First-principles data

Within DFT-r2SCAN, substitutional O at the C site near the interface between SiO2 and the polar faces of 4H-SiC (SiC side of interface 1 between Si-face 4H-SiC(0001) and SiO2, depth 0.5 Å, site with bonds to 4 Si) (remark: one site in one model; its depth differs with its charge; the same calculation in HSE06 missed its lab check) is found to have a transition level above valence band of 4H-SiC (+2/+1) of 1.06 eV and a transition level above valence band of 4H-SiC (+1/0) of 1.64 eV.